When the Sc-Co-Pd compound Sc3Co2Pd in P4/mmm is calculated with PBEsol+DMFT, the largest lasting moment of a d shell in the paramagnet is 0.342 μB, the largest instantaneous moment of a d shell is 1.431 μB and the mass enhancement of the quasiparticles is 1.504.
We ran hybrid DFT (HSE06) on the (101) surface plane of potassium rhodium phosphide KRh2P2 in I4/mmm (11.1 Å thick layer) and found that its density of states within about 0.2 eV of the Fermi level is 0.357 states/eV per atom.
We ran DFT (r2SCAN) on ordered Cd0.2Hg0.8S0.5Se0.5 in P1 and found that its lattice constant a is 4.284 Å, its lattice constant b is 8.582 Å and its lattice constant c is 15.34 Å.
When the Mg-Rh-Pd-Ag compound Mg4RhPd2Ag in R-3m is calculated with DFT (r2SCAN), the density of states within about 0.4 eV of the Fermi level is 0.384 states/eV per atom.